Computed values

amorphous Ga-Zn-O with Ga:Zn = 2:1, Ga atom (bonded to 4 O at 1.82 to 1.91 Å), defect-free, melt-quenched sample 5; LAK on r2SCAN geometries (remark: such values missed their lab check; a learned potential made the glass); ⁷¹Ga C_Q: 21.7 MHz
amorphous Ga-Zn-O with Ga:Zn = 1:1, Ga atom (with a share of the trapped electrons; neighbours O at 1.85, 1.87 and 1.94 Å; nearest metal Ga at 2.59 Å; 3.73 Å from the defect) at interstitial H (charge -1; as a hydroxyl; nearest metals Zn at 2.2 Å, Zn at 2.4 Å, Ga at 2.5 Å, Ga at 3.0 Å and Ga at 3.0 Å); DFT (r2SCAN) (remark: such values missed their lab check; a learned potential made the glass; metals trap two of the electrons; includes a lasting rearrangement of the glass; the sign means little, as η is near 1); ⁷¹Ga C_Q: 13.5 MHz; EFG asymmetry parameter η: 0.87
amorphous In-Ga-Zn oxide (In:Ga:Zn = 1:4:1), Ga atom (bonded to 4 O at 1.84 to 1.87 Å), defect-free, quenched sample 3; LAK on r2SCAN geometries (remark: such values missed their lab check; a learned potential made the glass); ⁷¹Ga C_Q: -19.7 MHz
amorphous In-Ga oxide (In:Ga = 1:5), Ga atom (bonded to 4 O at 1.78 to 1.95 Å), defect-free, quenched sample 6; LAK on r2SCAN geometries (remark: such values missed their lab check; a learned potential made the glass); ⁷¹Ga C_Q: 21.4 MHz
amorphous Ga-Zn-O with Ga:Zn = 1:2, Ga atom (bonded to 5 O at 1.88 to 2.01 Å), defect-free, melt-quenched sample 3; r2SCAN with semicore states (remark: such values missed their lab check; a learned potential made the glass); ⁷¹Ga C_Q: 5.5 MHz
Ga2O3 with an amorphous structure, Ga atom (bonded to 5 O; 3.06 Å from the defect) at an O vacancy holding one H (charge -1; as H on metal; the missing O was bonded to 3 Ga; nearest metals Ga at 1.9 Å, Ga at 1.9 Å, Ga at 2.0 Å, Ga at 2.6 Å and Ga at 3.2 Å); HSE06 on r2SCAN geometries (remark: such values missed their lab check; a learned potential made the glass; metals trap two of the electrons); ⁷¹Ga C_Q: -16.2 MHz
amorphous Ga-Zn oxide (Ga:Zn = 5:1), Ga atom (with a share of the trapped electrons; neighbours O at 1.90, 1.96 and 1.99 Å; nearest metal Zn at 2.60 Å; 1.54 Å from the defect) at an O vacancy (charge 0; the missing O was bonded to 1 Ga and 2 Zn; nearest metals Ga at 1.5 Å, Zn at 1.6 Å, Zn at 2.5 Å, Ga at 3.2 Å and Ga at 3.5 Å); LAK on r2SCAN geometries (remark: such values missed their lab check; a learned potential made the glass); ⁷¹Ga C_Q: -27.8 MHz; EFG asymmetry parameter η: 0.05
In-Ga-Zn oxide (amorphous, 2:3:1 metal atomic ratio), Ga atom (bonded to 4 O; 3.40 Å from the defect) (the lower in coupling of 2 such) at an O vacancy holding one H (charge -1; as H on metal; the missing O was bonded to 2 In, 1 Ga and 1 Zn; nearest metals In at 2.1 Å, Zn at 2.1 Å, Ga at 2.3 Å, In at 2.9 Å and Ga at 3.4 Å); LAK on r2SCAN geometries (remark: such values missed their lab check; a learned potential made the glass; it may ionize in a larger cell; metals trap two of the electrons, and in HSE06 such forms are almost never as stable as charge +1); ⁷¹Ga C_Q: -13.1 MHz
amorphous In-Ga-Zn oxide (In:Ga:Zn = 5:1:6), Ga atom (bonded to 4 O; 2.67 Å from the defect) at interstitial H (charge +1; as a hydroxyl; nearest metals Zn at 2.4 Å, Zn at 2.4 Å, In at 2.6 Å, Ga at 2.7 Å and In at 2.9 Å); DFT (r2SCAN) (remark: such values missed their lab check; a learned potential made the glass); ⁷¹Ga C_Q: 7.7 MHz; EFG asymmetry parameter η: 0.76
amorphous In-Ga-O with In:Ga = 1:1, Ga atom (bonded to 4 O; 3.81 Å from the defect) at an O vacancy (charge +2; the missing O was bonded to 3 Ga; nearest metals Ga at 2.0 Å, Ga at 2.2 Å, Ga at 2.3 Å, Ga at 3.2 Å and In at 3.5 Å); HSE06 on r2SCAN geometries (remark: such values missed their lab check; a learned potential made the glass); ⁷¹Ga C_Q: -11.1 MHz
amorphous In-Ga-Zn oxide (In:Ga:Zn = 1:1:2), Ga atom (bonded to 4 O; 3.85 Å from the defect) at an O vacancy with one H 4.3 Å away (charge -1; as H on metal; the missing O was bonded to 2 In and 2 Zn; the metals nearest to the vacant site are In at 1.7 Å, Zn at 1.9 Å, Zn at 2.0 Å, Zn at 2.6 Å and Zn at 3.3 Å); DFT (r2SCAN) (remark: such values missed their lab check; a learned potential made the glass; it may ionize in a larger cell; metals trap two of the electrons, and in HSE06 such forms are almost never as stable as charge +1; includes a lasting rearrangement of the glass); ⁷¹Ga C_Q: 21.8 MHz; EFG asymmetry parameter η: 0.51
amorphous Ga-Zn-O with Ga:Zn = 1:5, Ga atom (bonded to 4 O; 2.80 Å from the defect) at interstitial H (charge +1; as a hydroxyl; nearest metals Zn at 2.4 Å, Zn at 2.5 Å, Zn at 2.6 Å, Zn at 2.6 Å and Ga at 2.8 Å); DFT (r2SCAN) (remark: such values missed their lab check; a learned potential made the glass); ⁷¹Ga C_Q: -14.4 MHz; EFG asymmetry parameter η: 0.58
reduced-density amorphous InGaZnO4 (ρ = 5.53 g cm⁻³), Ga atom (bonded to 4 O; 2.57 Å from the defect) at two interstitial H from a split H2 (charge 0; as one H on metal and a hydroxyl; the metals nearest to either H are Zn at 1.7 Å, Zn at 1.7 Å, Zn at 2.3 Å, Ga at 2.4 Å and Ga at 2.6 Å); LAK on r2SCAN geometries (remark: such values missed their lab check; a learned potential made the glass); ⁷¹Ga C_Q: 8.9 MHz
amorphous In-Ga-O with In:Ga = 1:2, Ga atom (bonded to 6 O; 3.94 Å from the defect) at interstitial H (charge +1; as a hydroxyl; nearest metals Ga at 2.6 Å, Ga at 2.6 Å, Ga at 2.7 Å, Ga at 3.1 Å and In at 3.3 Å); LAK on r2SCAN geometries (remark: such values missed their lab check; a learned potential made the glass; includes a lasting rearrangement of the glass); ⁷¹Ga C_Q: 8.5 MHz
In-Ga-Zn oxide (amorphous, 1:3:2 metal atomic ratio), Ga atom (bonded to 4 O; to 6 O without the defect; 2.25 Å from the defect) at an O vacancy with one H 2.5 Å away (charge -1; as H on metal; the missing O was bonded to 2 In, 1 Ga and 1 Zn; the metals nearest to the vacant site are In at 1.8 Å, In at 1.9 Å, Ga at 2.3 Å, Zn at 2.5 Å and Zn at 3.7 Å); DFT (r2SCAN) (remark: such values missed their lab check; a learned potential made the glass; metals trap two of the electrons, and in HSE06 such forms are almost never as stable as charge +1); ⁷¹Ga C_Q: 29.8 MHz; EFG asymmetry parameter η: 0.04
amorphous In-Ga-O with In:Ga = 2:1, Ga atom (bonded to 4 O; 3.32 Å from the defect) at an O vacancy holding one H (charge +1; as H on metal; the missing O was bonded to 2 In and 2 Ga; nearest metals In at 1.9 Å, Ga at 2.0 Å, In at 2.1 Å, Ga at 2.9 Å and Ga at 3.6 Å); DFT (r2SCAN) (remark: such values missed their lab check; a learned potential made the glass; includes a lasting rearrangement of the glass); ⁷¹Ga C_Q: 19.4 MHz; EFG asymmetry parameter η: 0.68
amorphous In-Ga-Zn oxide (In:Ga:Zn = 2:1:3), Ga atom (bonded to 4 O; to 5 O without the defect; 3.84 Å from the defect) at an O vacancy (charge +2; the missing O was bonded to 3 In and 1 Zn; nearest metals In at 2.1 Å, In at 2.4 Å, In at 2.7 Å, Zn at 2.8 Å and Zn at 3.4 Å); LAK on r2SCAN geometries (remark: such values missed their lab check; a learned potential made the glass; includes a lasting rearrangement of the glass); ⁷¹Ga C_Q: 23.7 MHz
amorphous In-Ga-Zn oxide (In:Ga:Zn = 2:1:1), Ga atom (bonded to 5 O; 3.08 Å from the defect) at an O vacancy holding one H (charge +1; as H on metal; the missing O was bonded to 3 In; nearest metals In at 1.9 Å, In at 2.1 Å, In at 2.3 Å, In at 3.1 Å and Ga at 3.3 Å); DFT (r2SCAN) (remark: such values missed their lab check; a learned potential made the glass); ⁷¹Ga C_Q: 15.4 MHz; EFG asymmetry parameter η: 0.09
In-Ga-Zn oxide (amorphous, 1:2:1 metal atomic ratio), Ga atom (bonded to 4 O at 1.82 to 1.88 Å) (the higher in coupling of 2 such), defect-free, melt-quenched sample 7; LAK on r2SCAN geometries (remark: such values missed their lab check; a learned potential made the glass); ⁷¹Ga C_Q: 18.3 MHz
amorphous In-Ga oxide (In:Ga = 3:1), Ga atom (bonded to 4 O; 3.57 Å from the defect) at an O vacancy (charge +2; the missing O was bonded to 3 In; nearest metals In at 2.5 Å, In at 2.6 Å, In at 2.9 Å, Ga at 3.1 Å and In at 3.2 Å); HSE06 on r2SCAN geometries (remark: such values missed their lab check; a learned potential made the glass; includes a lasting rearrangement of the glass); ⁷¹Ga C_Q: -22.2 MHz
In-Ga-Zn oxide (amorphous, 3:1:1 metal atomic ratio), Ga atom (bonded to 4 O; 3.64 Å from the defect) at interstitial H (charge -1; as H on metal; nearest metals In at 1.7 Å, Ga at 2.4 Å, Ga at 2.9 Å, In at 2.9 Å and In at 3.2 Å); DFT (r2SCAN) (remark: such values missed their lab check; a learned potential made the glass; usually not the lowest form at this charge); ⁷¹Ga C_Q: -23.5 MHz; EFG asymmetry parameter η: 0.43
In-Ga-Zn oxide (amorphous, 3:2:1 metal atomic ratio), Ga atom (bonded to 4 O; 3.34 Å from the defect) at interstitial H (charge -1; as H on metal; nearest metals In at 1.8 Å, In at 1.9 Å, In at 2.7 Å, In at 3.0 Å and Zn at 3.2 Å); DFT (r2SCAN) (remark: such values missed their lab check; a learned potential made the glass; usually not the lowest form at this charge); ⁷¹Ga C_Q: 18.3 MHz; EFG asymmetry parameter η: 0.23
In-Ga-Zn oxide (amorphous, 5:1:3 metal atomic ratio), Ga atom (bonded to 6 O at 1.88 to 2.22 Å), defect-free, melt-quenched sample 6; r2SCAN with semicore states (remark: such values missed their lab check; a learned potential made the glass); ⁷¹Ga C_Q: 21.4 MHz
In-Ga-Zn oxide (amorphous, 1:3:6 metal atomic ratio), Ga atom (bonded to 4 O and 1 H; to 4 O without the defect; 1.90 Å from the defect) at an O vacancy with one H 4.0 Å away (charge -1; as H on metal; the missing O was bonded to 2 Ga and 2 Zn; the metals nearest to the vacant site are Ga at 1.3 Å, Zn at 1.8 Å, Zn at 2.0 Å, Zn at 3.1 Å and Ga at 3.6 Å); DFT (r2SCAN) (remark: such values missed their lab check; a learned potential made the glass; metals trap two of the electrons, and in HSE06 such forms are almost never as stable as charge +1; includes a lasting rearrangement of the glass); ⁷¹Ga C_Q: 13.9 MHz; EFG asymmetry parameter η: 0.65